Calculated properties

crystal & system & theory & remark & result \\
\hline
Ta_5 adsorbed on pristine CoSi$_2$(111) with an outermost Si-Co-Si trilayer & unreacted with the surface & RPBE & the same calculation in r2SCAN+rVV10 missed its lab check; a larger cell may hold a lower, longer shape & relative energy of the upright or heaped isomer with respect to the flat-lying isomer -0.05 eV \\
single Pt atom adsorbed on Mo(110) at a biaxial strain of −1.5% & - & RPBE & the same calculation in r2SCAN+rVV10 missed its lab check on metal adatoms & atomic adsorption energy with respect to the isolated atom (negative means binding) -5.689 eV \\